Computed values

(10-10) Ni1 Si2 Sr1 surface (R-3m), slab thickness = 5.6 Å by GGA-PBEsol → surface energy σ 1.4 J/m2
(010) orthorhombic-I ZrO₂ surface (Pbca), slab thickness = 5.0 Å by HISS (remark: doubtful: it includes the strain energy of another functional's geometry) → surface energy σ 1.8 J/m2 [expt.: ZrO2 (phase not stated): mean surface energy = 0.6 J/m²]
(110) ordered GaP₀.₅Sb₀.₅ surface (I-42d), slab thickness = 12.3 Å by HSE → surface energy σ 0.7 J/m2
(110) Ir4 Mg1 surface (I4/m), slab thickness = 4.3 Å by HSE (remark: doubtful: it includes the strain energy of another functional's geometry) → surface energy σ 2.9 J/m2
(11-20) Cd1 Se4 Te1 Zn4 surface (R3m), slab thickness = 6.1 Å by GGA-PBEsol → surface energy σ 0.3 J/m2
(100) ordered Cd₀.₅Zn₀.₅Se surface (Pmn2₁), slab thickness = 6.2 Å by GGA-PBEsol → surface energy σ 0.3 J/m2
(10-10) Ca1 La2 O6 Zr1 surface (R-3), slab thickness = 3.4 Å by GGA-PBEsol → surface energy σ 0.9 J/m2
(11-20) Ba1 Ca1 Ga2 Pt2 surface (P-3m1), slab thickness = 4.4 Å by SevenNet-l3i5 (machine-learned potential) → surface energy σ 0.6 J/m2
Zr8C3N2 (C2/m), (110) surface, 5.6 Å film by PET-OMat-S (machine-learned potential) → surface energy σ 1.7 J/m2
(010) Cd2 O4 Sn1 surface (Pbam), slab thickness = 9.9 Å by DFT-LDA → surface energy σ 1.2 J/m2
(110) Mg1 Pd2 Sb1 surface (Fm-3m), slab thickness = 11.4 Å by r2SCAN+SOC → surface energy σ 0.8 J/m2
(100) ordered Hg₀.₂Zn₀.₈Te surface (Imm2), slab thickness = 8.7 Å by PET-OMAD-S+D3(BJ) (machine-learned potential) → surface energy σ 0.5 J/m2
(110) Au1 Ga2 Sc3 surface (P4/mmm), slab thickness = 4.8 Å by SOGGA → surface energy σ 1.4 J/m2
(11-20) K1 P3 Zn4 surface (R-3m), slab thickness = 8.0 Å by GGA-PBEsol → surface energy σ 0.5 J/m2
perovskite SrIrO3 (Pnma), (001) surface, 5.5 Å film by HSE (remark: doubtful: it includes the strain energy of another functional's geometry) → surface energy σ 1.2 J/m2
(10-10) In3 La3 Ni1 Pt2 surface (P-62m), slab thickness = 19.7 Å by DFT-LDA (remark: doubtful: it includes the strain energy of another functional's geometry) → surface energy σ 1.3 J/m2
(11-20) Fe1 I1 O6 Rb1 surface (P312), slab thickness = 10.1 Å by vdW-DF-cx (remark: doubtful: it includes the strain energy of another functional's geometry) → surface energy σ 0.9 J/m2
Fe2Ni5 (C2/c), (100) surface, 10.9 Å film by r²SCAN → surface energy σ 2.5 J/m2
(010) Co2 Ni4 Pt1 surface (Imm2), slab thickness = 8.7 Å by PET-OMat-S (machine-learned potential) → surface energy σ 2.4 J/m2
(110) Ag1 Cu3 surface (P4/mmm), slab thickness = 5.7 Å by HSE03 (remark: doubtful: it includes the strain energy of another functional's geometry) → surface energy σ 1.1 J/m2
(100) Ir1 Pt1 Si2 Zr2 surface (Pmn2₁), slab thickness = 3.9 Å by GGA-PBEsol → surface energy σ 2.5 J/m2
rock-salt PbTe (Fm-3m), (110) surface, 13.7 Å film by r²SCAN → surface energy σ 0.3 J/m2
(11-20) C2 Hf1 Ta1 V1 surface (R3m), slab thickness = 4.7 Å by MACE-MPA-0 (machine-learned potential) → surface energy σ 2.4 J/m2
AgCdGaTe3 (Cm), (010) surface, 6.7 Å film by MACE-MPA-0+D3(BJ) (machine-learned potential) → surface energy σ 0.4 J/m2
(11-20) Cd1 S2 Te1 Zn2 surface (P3m1), slab thickness = 6.1 Å by SevenNet-l3i5 (machine-learned potential) → surface energy σ 0.3 J/m2
(111) O2 W1 surface (Fm-3m), slab thickness = 14.1 Å by HSE (remark: doubtful: it includes the strain energy of another functional's geometry) → surface energy σ 0.9 J/m2
(100) Fe1 Sc1 Zr2 surface (Pnma), slab thickness = 9.4 Å by MACE-MPA-0 (machine-learned potential) → surface energy σ 1.6 J/m2
(10-10) Cu3 Ge1 surface (P6₃/mmc), slab thickness = 13.6 Å by MACE-MPA-0 (machine-learned potential) → surface energy σ 0.9 J/m2
(11-20) Ba3 Po1 Se2 surface (P-3m1), slab thickness = 9.5 Å by r²SCAN → surface energy σ 0.6 J/m2
(001) Ge6 Mg1 Rh4 surface (I-42m), slab thickness = 9.0 Å by r²SCAN → surface energy σ 1.4 J/m2
(0001) Mo1 V4 surface (R-3m), slab thickness = 17.4 Å by r2SCAN+SOC → surface energy σ 3.3 J/m2
Sc4IrCu2Al (R-3m), (10-10) surface, 6.6 Å film by DFT-LDA (remark: doubtful: it includes the strain energy of another functional's geometry) → surface energy σ 1.9 J/m2